Computed values

Mn2 O8 V3 (space group C2/m) by r²SCAN → bulk elastic modulus 152 GPa
Fe5 Si3 Zr1 (space group P6<sub>3</sub>/m), NM calculation by r²SCAN → formation energy from the elements -0.1 eV per atom
TaCo2B (space group P21/c) by PBEsol+DMFT at 600 K with a fixed double counting, paramagnetic → calculated paramagnetic-phase band gap from dynamical mean-field theory 0.0 eV, DMFT mass enhancement 1.39, Sommerfeld constant per formula unit calculated within DMFT 11.4 mJ/(mol K²), largest single-axis instantaneous local moment from dynamical mean-field theory 1.47 μ_B, largest screened local moment along one axis from paramagnetic DMFT 0.27 μ_B
As4 Si2 Sr3 (space group C2/c), carriers: electrons by PBEsol, with the gap widened to HSE06's → optical dielectric constant ε<sub>∞</sub> with the gap opened to match HSE06 8.7, static dielectric constant with the band gap corrected to the HSE06 value 15.7
Mn6 Pt1 Rh1 (space group P4/mmm) by r²SCAN → largest atomic magnetic moment 3.92 μ_B, magnetisation μ<sub>0M</sub> 0.73 T, absolute spin polarisation at the Fermi level 43 %, lowest energy among non-FM spin configurations, referenced to FM -249 meV per magnetic atom [experimental value: Mn3Rh0.5Pt0.5 (alloy): ordered moment = 3.5 μB (for Mn, 77 K, neutron diffraction)]
K2 O4 Se1 (space group Pnma) by diffusion Monte Carlo on cohesion (with LDA's fixed nodes, against r2SCAN) → cohesive energy correction ΔE<sub>coh</sub> from diffusion quantum Monte Carlo -0.01 eV per atom
Al2 Mg1 N4 Sn1 (space group I-42m) by HSE → calculated electronic band gap 3.4 eV
As1 Be1 Ca1 F1 (space group P4/nmm) by G0W0 with the Wannier-Mott model (from r2SCAN) (remark: with the binding by the Wannier-Mott model) → calculated optical bandgap at the G0W0/BSE level 2.36 eV, lowest direct exciton energy (G0W0+BSE) 2.36 eV
Ir2 Li1 Si1 (space group Fm-3m) by r²SCAN → magnetic moment per atom 0.0 μB per atom
InAsSe3 (space group Cmc21) by G0W0 with spin-orbit coupling → calculated electronic band gap 1.0 eV
LaRh2P2 (space group P4/nmm) by r²SCAN → modulus of rigidity (G) 73 GPa, Young's modulus E 190 GPa
MnFeGa2 (space group P4/mmm), (110) surface by r²SCAN → WF 4.5 eV
Be1 Fe1 Pt2 (213) (space group I4/mmm) by r²SCAN → WF 4.9 eV
NiAl2O4 (space group Imma) by r2SCAN+U → cell volume per atom 9 Å³/atom
As2 Co1 O4 (space group P4<sub>2</sub>/mbc) by r2SCAN+U → mass density 4.56 g cm⁻³, signed distance to the hull of all other phases (positive above) -13 meV/atom
B1 Be1 Fe1 (space group Pnma), double counting: fixed, bands: pbesol, kelvin: 600 by PBEsol+DMFT at 600 K with a fixed double counting → minimum of the magnetic-ion character at the VBM and at the CBM (DMFT, 0 if gapless or if the gap is set by a wide band) 0.00 %